Computed values

Q: What does r²SCAN+SOC give for AgAl4 (R-3m) (-3.6% uniaxial strain along [1-100], other dimensions held)?
A: The computed band gap is 0.0 eV.

Task: estimate the DFT-r2SCAN result for MgTlO6Cl (P312) (remark: doubtful: two programs disagree under PBEsol).
Answer: density 6.102 g/cm³, mean distance to the nearest neighbour 1.789 Å, lattice constant a 4.957 Å and mean distance from the Cl site to its 6 nearest neighbours 1.688 Å

Q: What does rSCAN give for Al6N5As (R3) (-1% biaxial strain in the (0001) plane)?
A: The hole mass (harmonic mean over directions) is 0.874 m_e.

Q: What does PET-OMAD-S (machine-learned potential) give for Pb2HfS4 (Pbam)?
A: The volume is 24 Å³/atom.

Task: estimate the SevenNet-0 (machine-learned potential) result for Ta3Ru3GeSi2 (P-62m).
Answer: formation energy -0.6 eV/atom

Task: estimate the MGGAC result for Ag2FeGeSe4 (Pmn21) (remark: not the ground state).
Answer: largest spin moment on one atom 3.427 μB

Q: What does r²SCAN+rVV10 give for alpha-arsenic(III) telluride (C2/m) (uniaxial strain ε = +2% along [001])?
A: The computed smallest direct gap is 0.645 eV.
Experiment gives unstrained As2Te3 (C2/m) a band gap of 1.0 eV (298 K).

Q: What does MACE-MPA-0 (machine-learned potential) give for BaLiBi (P63/mmc)?
A: The shear modulus (Hill average) is 20.08 GPa, the Young's modulus (Hill average) is 48.07 GPa, the elastic constant C11 is 58.15 GPa, the elastic constant C12 is 9.60 GPa, the elastic constant C13 is 16.94 GPa and the elastic constant C33 is 36.99 GPa.